First-principles data

tetragonal Pt12GaSn3 in P4/mmm, V_Pt^0 (site 5 of 5), 32-atom simulation cell, with respect to the elemental phases | PET-OMat-S (machine-learned potential) | defect formation energy 0.58 eV
cubic Mg4Bi3 in I-43d, V_Mg^0, 28-atom supercell | HSE12 | average DOS within approximately ±0.4 eV of the Fermi level 0.486 states/eV per atom
orthorhombic VNiGe in Pnma, (001) surface, 14.0 Å thick film | HSE06 | work function 4.52 eV
orthorhombic VW3 in Immm | HSEsol (remark: doubtful: the average over energy may be far from the value at the Fermi level itself, and can even change the other way) | average DOS within approximately ±0.4 eV of the Fermi level 0.344 states/eV per atom
tetragonal AgCuSb in P4/nmm, (001) surface, 12.6 Å thick film | vdW-DF3-opt2 | calculated bandgap energy 0.00 eV
LiCaAs, (001)-cut slab, roughly 8 Å in thickness, outermost Ca sites occupied by Sr | PBEsol | mean nearest-neighbour distance 2.662 angstrom | vertical distance between the top and bottom atoms 7.105 angstrom | substituent–host NN distance in the slab 2.901 angstrom
tetragonal Mg2CdN2 in I4/mmm, (110) surface, 6.6 Å thick film | PET-OMAD-S (machine-learned potential) | surface energy σ 0.64 J m⁻²
tetragonal Au2ZnAt4 in I-42m, (101) surface, 5.7 Å thick film | HSE06 | IP 5.78 eV
rhombohedral K2Na2HgAs2 in R-3m, (11-20) surface, 5.3 Å thick film | HSE06 | calculated minimum direct energy gap 1.363 eV
BeZnTe2 in Pna21 | MACE-MPA-0+D3(BJ) (machine-learned potential) | cell volume per atom 25.3 Å^3/atom
rhombohedral ordered In0.2Ga0.2Al0.6P in R3m, (11-20) surface, 3.9 Å thick film | r2SCAN | mean nearest-neighbour distance 2.305 angstrom | extent of the slab's atomic coordinates along the surface normal 2.715 angstrom | shortest interatomic distance d_min 2.278 angstrom
Co4N in Pm-3m, Cl substituting for N, 1 in 8 | HSE06 (remark: doubtful) | net spin magnetic moment per cell 58.76 μB
Co2Cu5 in I4/mmm, (101) surface, 10.0 Å film | PBEsol | average DOS within approximately ±0.2 eV of the Fermi level 0.677 states/eV per atom | spin polarisation of the electronic states near the Fermi level -47.69 % | maximum local spin moment 1.840 μB
monoclinic BaRh2Si2 in P21/c, Co_Rh (site 2 of 2), 12.5% Co substitution | r2SCAN+SOC | average DOS within approximately ±0.4 eV of the Fermi level 0.322 states/eV per atom
Ba3Cu4P4 in P-3m1, neutral B interstitial, 33-atom cell | HSE06 | average DOS within approximately ±0.4 eV of the Fermi level 0.203 states/eV per atom
CsRb3Br4F4 in Amm2 | PBEsol | electron band mass 1.07 m0
hexagonal Zr5Al3N in P63/mcm, S_N, 1 of 4 replaced | HSE12 | average DOS within approximately ±0.4 eV of the Fermi level 0.418 states/eV per atom
orthorhombic Ba2LaRu6Sb6 in Fmmm | r2SCAN | average distance from La to its 16 nearest neighbors 3.592 angstrom
V2W in P63/mmc, (10-10) surface, 4.2 Å film | PBEsol | surface energy σ 3.30 J m⁻²
AgBC4N4 in P-43m, Ru substituting for Ag, 1 in 4 | r2SCAN+rVV10 | net spin magnetic moment per cell 3 μB | maximum local spin moment 1.847 μB
tetragonal CuAl5 in P4/mmm, Zn_Al (site 1 of 3), 1 of 20 replaced | r2SCAN | average DOS within approximately ±0.4 eV of the Fermi level 0.318 states/eV per atom
LaSc2Ga2 in I4/mmm | r2SCAN | unit-cell edge length a 4.439 angstrom | cell length c 12.29 angstrom
ZnAl2O4 spinel in Fd-3m, C substituting for Zn, 1 in 8 | r2SCAN | unit-cell edge length a 8.107 angstrom | avg. dopant–NN distance (4 neighbors) 1.966 angstrom | relative change in volume per atom 0.964 %
monoclinic CaInO2Cl in C2/m, (100) surface, 16.2 Å thick film | HSE06 | IP 7.22 eV